DFT results

* NbTi2C3 (10-10) surface [P-3m1], 10.7 Å thin film: OFR2 computed band gap E_g 0.00 eV